Calculated properties

* Rb$_2$CePmSe$_4$ (P2/m, No. 10): r2SCAN+rVV10 mean atomic volume 32 Å^3/atom